Computed values

Cd4MnS4Se (I-4), (100) surface, 9.2 Å film by GGA-PBEsol → surface formation energy 0.63 J m⁻²
orthorhombic Sr₂IrAuIn₄ (Amm2), (010) face, 11.2 Å thick film by r²SCAN → surface formation energy 0.96 J m⁻²
tetragonal RbLiWO₄ (I-4), (100) face, 11.5 Å thick film by SG4 (remark: doubtful: it includes the strain energy of another functional's geometry) → surface formation energy 0.20 J m⁻²
La2ZnIn (P4/mmm), (110) surface, 10.6 Å film by r²SCAN (remark: doubtful: the cells may differ in a second way, such as a distortion that only some of them made, so their differences needn't come from the stated change) → surface formation energy 0.81 J m⁻²
orthorhombic SrAuGa₂Sn (Imm2), (100) face, 6.5 Å thick film by r²SCAN → surface formation energy 0.78 J m⁻²
orthorhombic LiCNS (Pnma), (010) face, 5.4 Å thick film by vdW-DF3-opt2 (remark: doubtful: it includes the strain energy of another functional's geometry) → surface formation energy 0.28 J m⁻²
μ-Ta₆Fe₇, (10-11) face, 8.2 Å thick film by PET-OMat-S (machine-learned potential) → surface formation energy 2.87 J m⁻²
monoclinic SrCuInS₃ (P2₁/m), (010) face, 7.8 Å thick film by PBEsol+U (remark: doubtful: it includes the strain energy of another functional's geometry) → surface formation energy 0.55 J m⁻²
orthorhombic TaNb₃C₂ (Pmn2₁), (100) face, 4.6 Å thick film by GGA-PBEsol → surface formation energy 3.36 J m⁻²
tetragonal Ti₄RuPd (P4/mmm), (110) face, 6.5 Å thick film by r²SCAN → surface formation energy 2.24 J m⁻²
monoclinic Ta₂Nb₄CN₅ (C2/m), (100) face, 11.3 Å thick film by PET-OMAD-S (machine-learned potential) → surface formation energy 2.28 J m⁻²
TaTi2O6 (P-31m), (11-20) surface, 7.4 Å film by GGA-PBEsol → surface formation energy 1.15 J m⁻²
monoclinic Ti₂Nb₂C₃ (C2/m), (001) face, 15.8 Å thick film by PET-OMat-S (machine-learned potential) → surface formation energy 2.03 J m⁻²
tetragonal CaCuAl (I4/mmm), (100) face, 4.3 Å thick film by GGA-PBEsol → surface formation energy 1.03 J m⁻²
rammelsbergite (NiAs₂), (100) face, 9.5 Å thick film by PET-OMat-S (machine-learned potential) → surface formation energy 1.20 J m⁻²
orthorhombic NbAu₂ (Cmcm), (001) face, 4.8 Å thick film by GGA-PBEsol → surface formation energy 1.20 J m⁻²
Ti4Fe5Al (P4/mmm), (110) surface, 8.2 Å film by r²SCAN (remark: doubtful) → surface formation energy 2.28 J m⁻²
PdSn4 (P4/nbm), (101) surface, 8.5 Å film by HISS (remark: doubtful: it includes the strain energy of another functional's geometry) → surface formation energy 0.47 J m⁻²
tetragonal Cr₅Al (P4/mmm), (101) face, 10.9 Å thick film by PET-OMat-S (machine-learned potential) → surface formation energy 2.83 J m⁻²
tetragonal Sc₄Pd₅Ag (P4/mmm), (110) face, 9.3 Å thick film by rev-vdW-DF2 (remark: doubtful: it includes the strain energy of another functional's geometry) → surface formation energy 1.37 J m⁻²
tetragonal SrCo₄Ge₆ (I-42m), (001) face, 4.3 Å thick film by HSE (remark: doubtful: it includes the strain energy of another functional's geometry) → surface formation energy 1.48 J m⁻²
orthorhombic Mg₂Cd₃Te₅ (Imm2), (100) face, 4.6 Å thick film by HSE → surface formation energy 0.23 J m⁻²
rhombohedral RbWCl₆ (R-3m), (11-20) face, 14.2 Å thick film by HSE (remark: doubtful: it includes the strain energy of another functional's geometry) → surface formation energy 0.01 J m⁻²
cubic CaLaCuGa (F-43m), (110) face, 10.2 Å thick film by r²SCAN → surface formation energy 0.80 J m⁻²